First-principles data

Formula, Symmetry, System, Method, Remark, Result
Ag₃Au₄Pd(100), "I4/mmm, No. 139", 6.1 Å thick, HSE12s, -, N(E) within ~0.2 eV of EF 0.237 states/eV per atom
Sn₃Ge₂Si, "Cm, No. 8", -, LDA, -, N(E) within ~0.2 eV of EF 0.026 states/eV per atom
NbW2Mo, Fm-3m, "(110) surface, 11.2 Å film", SOGGA, -, N(E) within ~0.2 eV of EF 0.706 states/eV per atom
Heusler GaNi₂Hf(110), -, 8.5 Å thick, PBEsol, -, N(E) within ~0.2 eV of EF 0.610 states/eV per atom
Ir₂Sc₃Mg(110), "P4/mmm, No. 123", 4.4 Å thick, r2SCAN+SOC, -, N(E) within ~0.2 eV of EF 0.767 states/eV per atom
La3Te2S, P-3m1, -, HSE12s, -, N(E) within ~0.2 eV of EF 0.557 states/eV per atom
In₃Rh₂, "P3̄m1, No. 164", -, LDA, -, N(E) within ~0.2 eV of EF 0.652 states/eV per atom
Bi₂ZnSr₆(101̄0), "P6̄2m, No. 189", 22.9 Å thick, PBEsol, doubtful, N(E) within ~0.2 eV of EF 0.559 states/eV per atom
BiSnInMg(110), "P4mm, No. 99", 12.2 Å thick, MGGAC, -, N(E) within ~0.2 eV of EF 0.418 states/eV per atom
Mo₆W₃NbTa₂(001), "Immm, No. 71", 6.7 Å thick, PBEsol, -, N(E) within ~0.2 eV of EF 1.042 states/eV per atom
B2 TiRu, Pm-3m, "(110) surface, 12.9 Å film", LDA, -, N(E) within ~0.2 eV of EF 0.633 states/eV per atom
CuNi₂Mn(100), "I4/mmm, No. 139", 3.6 Å thick, PBEsol, -, N(E) within ~0.2 eV of EF 1.015 states/eV per atom; spin polarisation in the vicinity of the Fermi level -25.11 %; largest on-site spin moment 3.737 μB
Ba5O4, I4/m, -, AM05, -, N(E) within ~0.2 eV of EF 0.320 states/eV per atom
HfN(101̄0), "P6₃/mmc, No. 194", 10.8 Å thick, MS-B86bl, -, N(E) within ~0.2 eV of EF 0.370 states/eV per atom
Ga₂In₂Mg(100), "P4/mbm, No. 127", 3.6 Å thick, PBEsol, -, N(E) within ~0.2 eV of EF 0.640 states/eV per atom
WTa₂B₂(100), "P4/mbm, No. 127", 18.2 Å thick, vdW-DF3-opt1, -, N(E) within ~0.2 eV of EF 0.387 states/eV per atom